First-principles data

Task: estimate the r2SCAN+SOC result for a neutral missing Sn atom in SnAu$_4$Mg$_2$ (C2/m, no. 12) (42-atom cell).
Answer: density of states within about 0.4 eV of the Fermi energy 0.294 states/eV per atom

Q: What does AM05 give for Rh$_6$Mg$_2$C (Fm-3m, no. 225)?
A: The density of states within about 0.4 eV of the Fermi energy is 0.779 states/eV per atom.

Q: What does r2SCAN+rVV10 give for Rh$_6$ZrSc$_5$ (Cmmm, no. 65)?
A: The density of states within about 0.4 eV of the Fermi energy is 0.468 states/eV per atom.

Q: What does PBEsol give for Sb replacing Pt in Cu3Au-type Pt$_3$Mn (1 in 24)?
A: The density of states within about 0.4 eV of the Fermi energy is 0.652 states/eV per atom, the degree of spin polarisation around E$_F$ is 38.04 % and the largest single-site spin moment (m$_{max}$) is 3.826 Bohr magnetons.

Q: What does r2SCAN+SOC give for PbY$_{13}$As$_7$Sb$_7$ (R3, no. 146)?
A: The density of states within about 0.4 eV of the Fermi energy is 0.195 states/eV per atom.

Q: What does HSE06 give for S replacing N in ZnCa$_3$N (Pm-3m, no. 221) (1 in 8)?
A: The density of states within about 0.4 eV of the Fermi energy is 0.467 states/eV per atom.

Q: What does r²SCAN give for AuAgSb$_2$Te$_2$ (Cm, no. 8)?
A: The density of states within about 0.4 eV of the Fermi energy is 0.235 states/eV per atom, the G$_H$ is 15.38 GPa, the E$_{VRH}$ is 39.26 GPa, the excess enthalpy over a mechanical mixture of C2/m AgSbTe and C2/m AuSbTe is 6.695 meV atom⁻¹, the VRH Poisson's ratio is 0.277 and the isotropic aggregate V$_P$ is 2.537 km s⁻¹.

Task: estimate the MS-B86bl result for a neutral missing Al atom (next to 4 Rh and 4 Ru) in Al$_3$RhRu$_2$ (P4/mmm, no. 123) (24-atom cell).
Answer: density of states within about 0.4 eV of the Fermi energy 0.718 states/eV per atom

Task: estimate the HSE06 result for a neutral missing Ag atom in Al$_3$Ag$_2$La (P6/mmm, no. 191) (36-atom cell).
Answer: density of states within about 0.4 eV of the Fermi energy 0.267 states/eV per atom

Task: estimate the r2SCAN+SOC result for TiV (P4/nmm).
Answer: density of states within about 0.4 eV of the Fermi energy 1.490 states/eV per atom

Task: estimate the PBEsol result for Ag substituting for Ru (site 2 of 2) in Ru3Pt5 (P4/mmm) (16.7% Ag).
Answer: density of states within about 0.4 eV of the Fermi energy 1.278 states/eV per atom

Q: What does TASK give for Cl replacing O in double perovskite barium dysprosium niobate (16.7% Cl)?
A: The density of states within about 0.4 eV of the Fermi energy is 0.548 states/eV per atom, the degree of spin polarisation around E$_F$ is -99.27 %, the total spin magnetic moment of the cell is 4 Bohr magnetons and the largest single-site spin moment (m$_{max}$) is 4.569 Bohr magnetons.

Task: estimate the HSE06 result for Ga substituting for Sn (site 2 of 3) in La2PdCu3Sn4 (C222) (1 in 12).
Answer: density of states within about 0.4 eV of the Fermi energy 0.361 states/eV per atom

Q: What does r2SCAN+rVV10 give for Pd replacing Ge (next to 3 Co and 6 Ti) in CoTiGe (P31m, no. 157) (1 in 9)?
A: The density of states within about 0.4 eV of the Fermi energy is 0.528 states/eV per atom, the degree of spin polarisation around E$_F$ is 8.00 %, the total spin magnetic moment of the cell is 8.826 Bohr magnetons and the largest single-site spin moment (m$_{max}$) is 1.501 Bohr magnetons.

Task: estimate the OFR2 result for MoNbTa$_4$C$_3$ (P3m1, no. 156).
Answer: density of states within about 0.4 eV of the Fermi energy 0.342 states/eV per atom

Q: What does HISS give for B replacing C in TiZrCSe (P6$_3$mc, no. 186) (1 in 8)?
A: The density of states within about 0.4 eV of the Fermi energy is 0.190 states/eV per atom.